DFT results

## clean Cu(100) surface after uptake of 7.9 N atoms/nm², reaction 1/2 N2(g) → N(surface), 1.01 nm² cell
RPBE//r2SCAN+rVV10 results
remark: r2SCAN+rVV10 missed its lab check
coverage-averaged reaction energy, 0 → this coverage: 0.91 eV
average reaction energy from 3.9 per nm² to this coverage: 0.98 eV

## silicon (111) surface, initially bare with a (2×2) adatom and rest-atom structure, with 11.7 × 10¹⁴ H atoms/cm² adsorbed, reaction 1/2 H2(g) → H(surface), 1.53 nm² cell
r2SCAN+rVV10 results
remark: this method missed its lab check on metals; a rebuilt layer, which a real surface needn't reach
coverage-averaged reaction energy, 0 → this coverage: -0.72 eV
average reaction energy from 10.4 per nm² to this coverage: -0.15 eV